Calculated properties

Crystal; Case; Theory; Remark; BE(Ru 3d5/2) relative to the Fermi edge with single-line experimental calibration [eV]; XPS chemical shift of Ru 3d5/2 from the substrate component [eV]
Ru(0001) surface with a monolayer of hydrogen adsorbed at fcc hollow sites; "surface Ru atom (bonded to 2 H and 9 Ru, and to C of the adsorbate; 0.2 Å above the adsorbate-free surface's top heavy atom) beside reacted CF2 (turned into CHF2 (with H from the slab, on Ru)), surface coverage 0.99 nm⁻²"; PBEsol ΔSCF on r2SCAN+rVV10 geometries; "its lab check passed, but had no case like this; other products may be lower"; 279.85; -0.14